Compound  Space group  Functional  Remark  Electron effective mass [mₑ]
ZrRa2O4  I4/mmm  r²SCAN+rVV10  doubtful  0.57
Ag2SiSTe2  Cmc21  r2SCAN  -  0.17
In2RbCsO2  Cm  LDA  -  0.38
HgRbBr3  C2/m  PBEsol  -  0.37